rev-vdW-DF2 gives atomic Cl on the Si-terminated C49-TiSi2(021) surface (axes a < c < b, 1.2 Cl atoms/nm², most stable site) (remark: the real surface would probably be partly covered by its own adatoms) a vibrational frequency of Cl in the fixed host (lowest of three modes) of 105 cm⁻¹, a vibrational frequency of Cl in the fixed host (middle of three modes) of 141 cm⁻¹ and a vibrational frequency of Cl in the fixed host (highest of three modes) of 277 cm⁻¹.